| Crystal | Symmetry | Theory | Result |
|---|---|---|---|
| C<sub>8</sub>H<sub>10</sub>MnN<sub>12</sub> | P-1 | r2SCAN+rVV10 | bulk modulus B 17 GPa |
| O4 Rb1 Sr1 U1 | I4mm | r2SCAN+U | DOS effective mass m<sub>d</sub>* of the conduction band 6.8 mₑ; conduction band effective density of states N<sub>c</sub> at 300 K 4.4e+20 per cm³; energy of the next same-spin conduction band above the lowest conduction band 0.00 eV; valence band DOS mass 31 mₑ; effective density of states for holes at T = 300 K 4.4e+21 per cm³; VB1–VB2 splitting in the spin channel of the VBM 1.26 eV |
| Mg1 Pd1 Rh1 Zn1 | F-43m | r²SCAN | mean net atomic charge of Mg from Bader analysis 1.60 e; mean net atomic charge of Rh from Bader analysis -1.00 e; mean net atomic charge of Pd from Bader analysis -0.91 e; mean net atomic charge of Zn from Bader analysis 0.32 e |
| B1 Ga1 H5 N1 O9 P2 | P2<sub>1</sub>/c | r²SCAN | shear modulus G 33.3 GPa; Young's modulus (Y) 82.6 GPa; Poisson coefficient 0.24; ρ 2.79 g/cm³; bulk modulus B 43.6 GPa; elastic anisotropy index Aᵁ 2.0 |
| CaPt4Sb2 | P42/mnm | r²SCAN | unsigned quadrupole coupling constant (QCC) of Sb 50.4 MHz; highest-frequency Sb NQR line 15.1 MHz |
| In2 Li3 Ni1 O6 | C2/m | r2SCAN+U | m<sub>e</sub>*[010] 3.2 mₑ; electron effective mass m<sub>e</sub>* at 18° from c 3.2 mₑ; conduction-band effective mass 18° off the bc-plane normal 6.6 mₑ |
| C8H8EuNO9 | P-1 | r2SCAN+rVV10 | Bader volume averaged over N sites 9.0 Å3; Bader volume averaged over H sites 3.9 Å3; Bader volume averaged over Eu sites 14.3 Å3; Bader volume averaged over C sites 8.2 Å3; Bader volume averaged over O sites 15.5 Å3 |
| S8 Ti4 V1 | R-3m | r²SCAN | Ti 3d PDOS per atom integrated over occupied states 2.7; E<sub>F</sub>-referenced center of mass of the occupied Ti 3d partial DOS -3.54 eV; V 3d PDOS per atom integrated over occupied states 3.8; E<sub>F</sub>-referenced center of mass of the occupied V 3d partial DOS -1.99 eV; S 3p PDOS per atom integrated over occupied states 4.6; E<sub>F</sub>-referenced center of mass of the occupied S 3p partial DOS -3.92 eV |